DFT results

Task: estimate the HSE06@PBE result for Ge<sub>3</sub>Si<sub>3</sub>N<sub>8</sub> (Pm, No. 6) (-1.2% biaxial strain parallel to (100)).
Answer: theoretical band-gap energy 4.57 eV

Task: estimate the DFT (PBEsol) result for YSn<sub>3</sub> (Fm-3m, No. 225) (same cell size and shape as YCd<sub>3</sub>) (remark: without LO-TO splitting).
Answer: highest Γ-point phonon frequency 160 cm^-1

Task: estimate the PET-MAD-S 1.6 (machine-learned potential) result for In4PSb3 (Pmm2).
Answer: Debye temperature from elastic wave velocities 210.4 K

Q: What does rigid-ion Morse (force field) give for GeSnO<sub>4</sub> (P2<sub>1</sub>/c, No. 14) (-0.8% biaxial strain parallel to (001)) (remark: without LO-TO splitting)?
A: The highest Γ-point phonon frequency is 932 cm^-1.